Calculated properties

F substituting for O (next to 1 Hf and 2 Zr) in HfZr2TiO8 (C2/m) (1 in 24) was studied in HSE06 (remark: doubtful: it includes the strain energy of another functional's geometry), where its ΔE_sub equals 0.16 eV.

Within HSE06, substitutional Te on the Se site (Te_Se) in ordered ZnS₀.₇₅Se₀.₂₅ (P6₃mc) (1 out of 6) (remark: doubtful: it includes the strain energy of another functional's geometry) is found to have a ΔE_sub of 0.92 eV.

In substituting for Ge in Ge3Si3N8 (R3) (1 in 6) was studied in N12 (remark: doubtful: it includes the strain energy of another functional's geometry), where its ΔE_sub equals 3.01 eV.

Within HSE06, C substituting for N in La2ZnN2 (I4/mmm) (1 in 10) (remark: doubtful: it includes the strain energy of another functional's geometry) is found to have a ΔE_sub of 2.07 eV.

Within r²SCAN, substitutional Ge on the Ni site (Ge_Ni) in FePt₂Ni (P4/mmm) (1 out of 8) is found to have a ΔE_sub of 0.09 eV.

Substitutional Cu on the Zn site (Cu_Zn) (site 1 of 5) in HgZn₅Se₆ (P1) (1 out of 20) was studied in HSE06 (remark: doubtful: it includes the strain energy of another functional's geometry), where its ΔE_sub equals 2.08 eV.

Within rVV10, substitutional Bi on the S site (Bi_S) in 1T-niobium(IV) sulfide (P3̄m1) (1 out of 18) is found to have a ΔE_sub of 2.07 eV.

Substitutional Bi on the Po site (Bi_Po) in La₄PoTe₃ (Pm3̄m) (1 out of 4) was studied in r²SCAN (remark: doubtful), where its ΔE_sub equals 0.24 eV.

Within OFR2, substitutional Au on the Ni site (Au_Ni) in TiNiAl₂ (P3m1) (1 out of 9) (remark: doubtful: it includes the strain energy of another functional's geometry) is found to have a ΔE_sub of 0.27 eV.

Within HSE06, Ni substituting for Ti (next to 9 Pd and 5 Ti) in Ti3Pd5 (P4/mmm) (1 in 12) is found to have a ΔE_sub of 1.03 eV.

Substitutional In on the Zn site (In_Zn) (site 1 of 2) in rhombohedral zinc orthogermanate (1 out of 12) was studied in HSE06 (remark: doubtful: it includes the strain energy of another functional's geometry), where its ΔE_sub equals 1.92 eV.

Substitutional Ti on the Ge site (Ti_Ge) in GeCu₂O₄ (C2/c) (1 out of 4) was studied in LDA (remark: doubtful: it includes the strain energy of another functional's geometry), where its ΔE_sub equals -3.92 eV.

Substitutional Se on the Sb site (Se_Sb) in CsSnSb (P3m1) (1 out of 9) was studied in r2SCAN+D3(BJ) (remark: doubtful: it includes the strain energy of another functional's geometry), where its ΔE_sub equals -0.17 eV.

Substitutional Fe on the Tc site (Fe_Tc) in α-technetium(III) chloride (1 out of 6) was studied in r2SCAN+rVV10 (remark: doubtful: the cells may be in different spin or electronic states, so their differences needn't come from the stated change), where its ΔE_sub equals 0.95 eV.

Within HSE06, Cd substituting for Sc in rock-salt ScN (Fm-3m) (1 in 27) is found to have a ΔE_sub of 7.23 eV.

Within PBEsol, substitutional S on the Cl site (S_Cl) (next to 3 K, 1 Rb and 2 Tl) in RbK₂TlCl₄ (P2/m) (1 out of 16) is found to have a ΔE_sub of 2.96 eV.

Substitutional Zn on the Pd site (Zn_Pd) in La₆Rh₄Pd (I4̄2m) (1 out of 4) was studied in r²SCAN (remark: doubtful: the cells may differ in a second way, such as a distortion that only some of them made, so their differences needn't come from the stated change), where its ΔE_sub equals 0.85 eV.

Substitutional Cu on the Pt site (Cu_Pt) (next to 2 Pt, 4 Si, 4 Ti and 2 Zr) in ZrTiPt₂Si₂ (Pmc2₁) (1 out of 8) was studied in HSE06, where its ΔE_sub equals 1.96 eV.

Ga substituting for Al (site 1 of 2) in CuAl3 (I4/mmm) (1 in 24) was studied in PET-OMat-S (machine-learned potential), where its ΔE_sub equals 0.09 eV.

Within r2SCAN+SOC, substitutional Zr on the Y site (Zr_Y) in YCu₃Al₂ (Cmcm) (1 out of 4) (remark: doubtful: it includes the strain energy of another functional's geometry) is found to have a ΔE_sub of 0.78 eV.

Substitutional Mn on the Sb site (Mn_Sb) (site 3 of 3) in hexagonal Sb₂Te (1 out of 24) was studied in MACE-MPA-0 (machine-learned potential) (remark: doubtful: it includes the strain energy of another functional's geometry), where its ΔE_sub equals 1.18 eV.

Re substituting for Ti in anti-CdI2-type Ti2O (P-3m1) (1 in 18) was studied in HSE06, where its ΔE_sub equals 2.72 eV.

Substitutional Pd on the Pt site (Pd_Pt) in Pt₂NiGa (P4/mmm) (1 out of 16) was studied in MACE-MPA-0 (machine-learned potential), where its ΔE_sub equals 0.08 eV.

Substitutional Bi on the Ag site (Bi_Ag) in Ag₃NO₃Se (R3c) (1 out of 12) was studied in r²SCAN, where its ΔE_sub equals 0.73 eV.